Simulation summary

According to transition-state theory on rev-vdW-DF2//r²SCAN+rVV10 (no better than guessing on published processes), the initial uptake of HfCl4 after the inhibitor benzenethiol (100 Pa; a layer with a one-molecule gap in each cell wherever it stays) on bare W(110) versus amorphous Si$_{3}$N$_{4}$ with 4.3 NH$_{2}$ and 4.3 NH per nm² (p$_{precursor}$ = 10 Pa) (remark: this method missed its lab check on sticking probabilities; first steps on ideal surfaces, not a film's selectivity; one patch of a glass that a learned potential made; the slab has a lower form; this approach missed its lab check on selectivity; uptake on Si3N4 may be too high; uptake on W(110) may be too high) has a log10 of the uptake rate on W(110) over that on Si3N4 (150 °C) of 0.0, a log10 of the uptake rate on W(110) over that on Si3N4 (250 °C) of 0.0 and a log10 of the uptake rate on W(110) over that on Si3N4 (350 °C) of 0.0.